Simulation summary

Formula, Method, Remark, Result
orthorhombic MoO3(100)/tetragonal CdZnTe2(100) [zincblende (110)], r²SCAN+rVV10, -, work of separation (WoS) 0.191 J/m²; minimum distance across the interface d_min 3.06 Å; interface dipole potential 1.12 eV
orthorhombic RuB2(001)/SiC(110) (F-43m), r²SCAN+rVV10, this method failed a lab check: work of separation, work of separation (WoS) 2.71 J/m²
rhombohedral Sb2Te3(0001)/tetragonal HgI2(001), r²SCAN+rVV10, -, work of separation (WoS) 0.192 J/m²; minimum distance across the interface d_min 3.82 Å; interface dipole potential -0.0332 eV
cubic Mo3Si(100)/body-centered cubic V(100), r²SCAN+rVV10, -, work of separation (WoS) 5.14 J/m²; minimum distance across the interface d_min 2.50 Å; contact potential difference (CPD) 0.200 eV
tetragonal KrF2(101)/rhombohedral Al2O3(01-12), r²SCAN+rVV10, -, work of separation (WoS) 1.07 J/m²; minimum distance across the interface d_min 1.69 Å; interface dipole potential 1.12 eV
"tetragonal Sr3Ti2O7(001)/cubic SrTiO3(100), coincidence cell 2", r²SCAN+rVV10, -, work of separation (WoS) 1.14 J/m²; minimum distance across the interface d_min 1.86 Å; interface dipole potential -2.54 eV
monoclinic PbTi3O7(001)/rhombohedral Bi2Te3(0001), r²SCAN+rVV10, -, work of separation (WoS) 0.309 J/m²; minimum distance across the interface d_min 3.24 Å; interface dipole potential 0.175 eV
hexagonal Sr(10-11)/tetragonal Mo2N(100), r²SCAN+rVV10, -, work of separation (WoS) 1.75 J/m²; minimum distance across the interface d_min 2.63 Å; contact potential difference (CPD) -1.43 eV
P42/mnm IrO2(100) on Fm-3m Ir(110), r²SCAN+rVV10, -, work of separation (WoS) 3.31 J/m²; minimum distance across the interface d_min 1.98 Å; contact potential difference (CPD) 1.03 eV
"P-3m1 SiTe2(10-10) on P-1 HfZrO4(101) [baddeleyite (-101)], fit 2", r²SCAN+rVV10, this method failed a lab check: work of separation, work of separation (WoS) 0.472 J/m²
orthorhombic CrSBr(001)/tetragonal La2O2Te(101), r²SCAN+rVV10, -, work of separation (WoS) 0.423 J/m²; minimum distance across the interface d_min 3.20 Å; interface dipole potential 2.17 eV
"F-43m GaP(110) on Pnma SrTa2O6(001), fit 2", r²SCAN+rVV10, -, work of separation (WoS) 0.583 J/m²; minimum distance across the interface d_min 1.99 Å; interface dipole potential 1.12 eV
trigonal PtSe2(0001)/cubic GaN(111)A, r²SCAN+rVV10, this method failed a lab check: work of separation, work of separation (WoS) 0.754 J/m²
rhombohedral MnTiO3(10-14)/cubic Cs2PbCl6(110), r²SCAN+rVV10, -, work of separation (WoS) 0.499 J/m²; minimum distance across the interface d_min 2.34 Å; interface dipole potential -0.935 eV
trigonal PtSe2(0001)/orthorhombic AlTaO4(010), r²SCAN+rVV10, this method failed a lab check: work of separation, work of separation (WoS) 0.499 J/m²
monoclinic MgWO4(11-1)/monoclinic TaON(11-1), r²SCAN+rVV10, -, work of separation (WoS) 1.59 J/m²; minimum distance across the interface d_min 2.00 Å; interface dipole potential -0.340 eV
Pa-3 PdSb2(100) on Cmcm YGe(010), r²SCAN+rVV10, -, work of separation (WoS) 1.65 J/m²; minimum distance across the interface d_min 2.97 Å; contact potential difference (CPD) 2.04 eV
hexagonal SrPd5(11-21)/orthorhombic TiSi(210), r²SCAN+rVV10, -, work of separation (WoS) 3.14 J/m²; minimum distance across the interface d_min 2.31 Å; contact potential difference (CPD) 0.00162 eV
tetragonal MgF2(100)/orthorhombic Ba5Sb4(100), r²SCAN+rVV10, -, work of separation (WoS) 0.768 J/m²; minimum distance across the interface d_min 2.58 Å; interface dipole potential 0.163 eV
rhombohedral Bi4Se3(0001)/hexagonal MoN(11-20), r²SCAN+rVV10, -, work of separation (WoS) 1.70 J/m²; minimum distance across the interface d_min 2.39 Å; contact potential difference (CPD) 0.923 eV
face-centered cubic Ac(100)/trigonal MgBe2N2(10-11), r²SCAN+rVV10, this method failed a lab check: work of separation, work of separation (WoS) 0.582 J/m²
hexagonal TaSi2(0001)/tetragonal Sn(110), r²SCAN+rVV10, -, work of separation (WoS) 1.97 J/m²; minimum distance across the interface d_min 2.62 Å; contact potential difference (CPD) -0.267 eV
Pnma MoO3(100) on P21/m Zn3Mo2O9(001), r²SCAN+rVV10, -, work of separation (WoS) 0.332 J/m²; minimum distance across the interface d_min 2.53 Å; interface dipole potential 0.313 eV
Pm-3m ZrIr3(111) on P3121 GaAsO4(0001), r²SCAN+rVV10, this method failed a lab check: work of separation, work of separation (WoS) 2.03 J/m²
"face-centered cubic Au(100)/orthorhombic ZnAs(001), coincidence cell 4", r²SCAN+rVV10, this method failed a lab check: work of separation, work of separation (WoS) 1.51 J/m²
Fm-3m Cu(111) on Pmmn Cu3Al(100), r²SCAN+rVV10, -, work of separation (WoS) 3.60 J/m²; minimum distance across the interface d_min 2.52 Å; contact potential difference (CPD) -0.0939 eV
Pmmn TaNi3(001) on P-6m2 WC(11-20), r²SCAN+rVV10, -, work of separation (WoS) 4.78 J/m²; minimum distance across the interface d_min 2.12 Å; contact potential difference (CPD) 0.136 eV
Pm-3m HoTl(110) on P63/mmc Co(0001), r²SCAN+rVV10, -, work of separation (WoS) 3.01 J/m²; minimum distance across the interface d_min 2.52 Å; contact potential difference (CPD) -1.17 eV
P-3m1 Tm2O2S(01-11) on Cmc21 Y3GaO6(110), r²SCAN+rVV10, -, work of separation (WoS) 1.16 J/m²; minimum distance across the interface d_min 2.20 Å; interface dipole potential 1.43 eV
"Pm-3m TbZn(110) on Fm-3m Cu(110), fit 4", r²SCAN+rVV10, -, work of separation (WoS) 2.90 J/m²; minimum distance across the interface d_min 2.38 Å; contact potential difference (CPD) -0.892 eV
D019 Ti3Al(10-10)/cubic ZrN(100), r²SCAN+rVV10, -, work of separation (WoS) 2.63 J/m²; minimum distance across the interface d_min 2.10 Å; contact potential difference (CPD) 2.03 eV
monoclinic Sr2B2O5(101)/monoclinic TaON(100), r²SCAN+rVV10, -, work of separation (WoS) 0.445 J/m²; minimum distance across the interface d_min 2.57 Å; interface dipole potential -1.49 eV